First-principles data

Crystal & Symmetry & Case & Functional & V/N [A^3/atom] \\
\hline
NbRuB & P-62m & - & PBEsol & 12 \\
Si$_{3}$C$_{2}$Ge & No. 156 & at 2 GPa & PET-OMat-S (machine-learned potential) & 13 \\
Ga8P3NAs4 & R3m & - & MACE-MPA-0 (machine-learned potential) & 21 \\
AlInO$_{3}$ & No. 194 & - & PBE & 11 \\
TiSnSi$_{2}$O$_{8}$ & No. 71 & - & SevenNet-0 (machine-learned potential) & 10 \\
W$_{2}$Sn$_{2}$S$_{3}$Se$_{5}$ & No. 156 & - & PBE+D3(BJ) & 21 \\
Tl$_{2}$ClI & No. 38 & - & MACE-MPA-0 (machine-learned potential) & 39 \\
FeCoNiPb & No. 216 & - & PET-OMat-S (machine-learned potential) & 14 \\